We ran r2SCAN on r2SCAN+rVV10 geometries on an N atom (bonded to 2 H and N, and to Si of the surface) of intact adsorbed N2H4 on bare CoSi2(111), ending in a Si-Co-Si trilayer (coverage 0.91 per nm²) and found that its ground-state QTAIM charge of N is -1.06 e, its Bader charge of N with the core hole (hole charge included) is -1.13 e and its increase in the adsorbate's Bader electron population with the core hole (an overestimate of the charge transfer) is 0.40.
When an N atom (bonded to N and O) of intact adsorbed N2O on bare monoclinic HfO2(-111) (coverage 0.76 per nm²) is calculated with r2SCAN on r2SCAN+rVV10 geometries, the ground-state QTAIM charge of N is -0.06 e.
When an N atom (bonded to 2 C and Si, and to Rh of the surface; one of 2 alike) of intact adsorbed SiMe2(NMe2)2 on bare Rh(111) slab (at a coverage of 1.01/nm²) is calculated with r2SCAN on r2SCAN+rVV10 geometries, the ground-state QTAIM charge of N is -1.40 e, the Bader charge of N with the core hole (hole charge included) is -1.29 e and the increase in the adsorbate's Bader electron population with the core hole (an overestimate of the charge transfer) is 0.51.
When interstitial N in molybdenum (Mo) (Im-3m, No. 229) (most stable position, N coordination: 6 Mo) is calculated with r²SCAN, the N Bader charge is -1.51 e and the nitrogen atomic volume V from Bader partitioning is 8.3 Å3.